DFT results

According to DD-PBE0 on HSE06 geometries, Ta on Hf's site next to Y on Hf's site in HfO2 [Pca21] (charge +1, spin 1/2, about C1 symmetry, nucleus: Hf with 7 O at 2.03 to 2.28 Å, 4.53 Å from the atom with the most spin) (remark: the electron may be partly the host's own; the isotropic part lacks core polarization) has an isotropic component of the ¹⁷⁷Hf hyperfine tensor of 2.26 MHz and a dipolar ¹⁷⁷Hf hyperfine coupling constant T (A∥ = a<sub>iso</sub> + 2T) of 2.09 MHz.